Calculated properties

Q: What does r2SCAN give for YbAgSn in P-6m2, #187?
A: The absorption cross section per unit volume of a small sphere in water from 400 to 700 nm is 16 μm²/μm³ and the absorption cross section per unit volume of a small sphere in water from 700 to 1350 nm is 4.3 μm²/μm³.

Task: estimate the HSE06 result for ordered Sr<sub>0.5</sub>Ca<sub>0.5</sub>CuH<sub>3</sub> in C2/c, #15.
Answer: computed band gap 2.0 eV

Q: What does r2SCAN give for Ba2Pt2Zn in Fdd2?
A: The imaginary dielectric function ε<sub>2</sub> (interband only) at 3 eV is 9.7 and the imaginary dielectric function ε<sub>2</sub> (interband only) at 5 eV is 5.8.

Task: estimate the r2SCAN+rVV10 shifted to the HSE06 gap result for Sr<sub>4</sub>SCl<sub>6</sub> in P4<sub>2</sub>/nmc, #137.
Answer: ordinary-ray index of refraction at a wavelength of 589 nm 1.76 and refractive index n in the crystallographic c direction at λ = 589 nm 1.75

Task: estimate the r2SCAN+rVV10 result for La<sub>4</sub>Y<sub>3</sub>ScTe<sub>8</sub> in R-3m, #166.
Answer: mean Bader charge on lanthanum atoms 1.43 e, mean Bader charge on yttrium atoms 1.67 e, mean Bader charge on scandium atoms 1.53 e and mean Bader charge on tellurium atoms -1.54 e

Task: estimate the r2SCAN result for Ag<sub>6</sub>InGa<sub>2</sub> in P-1, #2.
Answer: mean Bader charge on silver atoms -0.12 e, mean Bader charge on indium atoms 0.36 e and mean Bader charge on gallium atoms 0.20 e

Q: What does r2SCAN+rVV10 give for KNaCdTe<sub>2</sub> in I-4m2, #119?
A: The m<sub>h</sub>* (ab plane) is 3.4 m_e and the hole effective mass along the c axis is 0.21 m_e.

Q: What does r2SCAN give for Eu<sub>4</sub>Os<sub>6</sub>O<sub>19</sub> in I23, #197?
A: The N(E<sub>F</sub>) with SOC is 0.73 per eV per atom.

Q: What does r2SCAN give for Sc<sub>8</sub>Zr in Fmm2, #42?
A: The partial DOS of Sc 3d states at E<sub>F</sub> per eV and Sc atom is 0.76 and the partial DOS of Zr 4d states at E<sub>F</sub> per eV and Zr atom is 0.86.

Task: estimate the r2SCAN result for BaSrHfNbO<sub>6</sub> in F-43m, #216.
Answer: average Bader volume of Ba 21.5 Å3, average Bader volume of Sr 17.2 Å3, average Bader volume of Hf 9.9 Å3, average Bader volume of Nb 9.6 Å3 and average Bader volume of O 13.4 Å3

Q: What does r2SCAN+rVV10 give for Rb<sub>2</sub>ReOCl<sub>5</sub> in I4mm, #107?
A: The mean Bader charge on rubidium atoms is 0.88 e, the mean Bader charge on rhenium atoms is 2.10 e, the mean Bader charge on oxygen atoms is -0.78 e and the mean Bader charge on chlorine atoms is -0.61 e.

Task: estimate the r2SCAN result for antiperovskite Yb<sub>3</sub>SnO in Pm-3m, #221.
Answer: absorption cross section per unit volume of a small sphere in water from 400 to 700 nm 15 μm²/μm³ and absorption cross section per unit volume of a small sphere in water from 700 to 1350 nm 5.9 μm²/μm³